Simulation summary

Within r²SCAN, the antiphase boundary with (110) as its boundary plane in cubic C1 Si1 [F-43m] (after lateral rigid-body translation from the ideal structure, 2% in-plane biaxial tensile strain, fault spacing 29 Å) (remark: not checked against measurements; a shift away from the gap comes only from the repetition; not converged with the faults' spacing) is found to have a theoretical decrease in band gap of 0.753 eV, a valence band edge shift with respect to the perfect crystal of 0.774 eV and a ΔEc relative to the perfect crystal (positive = higher in energy) of 0.021 eV.
The deformation-type intrinsic stacking fault (I2) on (0001) in hexagonal Cd1 S1 [P6_3mc] (εzz = −3% (z ∥ plane normal), enthalpy at the corresponding fixed σzz, repeat distance 53 Å) was studied in HSE06 on r2SCAN geometries (remark: not checked against measurements), where its theoretical decrease in band gap equals 0.035 eV, its valence band edge shift with respect to the perfect crystal equals 0.012 eV, its ΔEc relative to the perfect crystal (positive = higher in energy) equals -0.023 eV and its theoretical band gap of the perfect crystal equals 2.278 eV.
The (111) ISF in cubic Te1 Zn1 [F-43m] (ε⊥ = +3% (tension positive), energies as enthalpies at the resulting constant normal stress, period 51 Å) was studied in r²SCAN (remark: not checked against measurements; a shift away from the gap comes only from the repetition), where its theoretical decrease in band gap equals 0.001 eV, its valence band edge shift with respect to the perfect crystal equals 0.007 eV and its ΔEc relative to the perfect crystal (positive = higher in energy) equals 0.006 eV.
The I1 stacking fault on (0001) in InN [P63mc] (under 3% tensile strain along the plane's normal, counting the work against that constant stress, repeated every 50 Å) was studied in HSE06 on r2SCAN geometries (remark: not checked against measurements), where its theoretical decrease in band gap equals 0.021 eV, its valence band edge shift with respect to the perfect crystal equals 0.010 eV, its ΔEc relative to the perfect crystal (positive = higher in energy) equals -0.011 eV and its theoretical band gap of the perfect crystal equals 0.480 eV.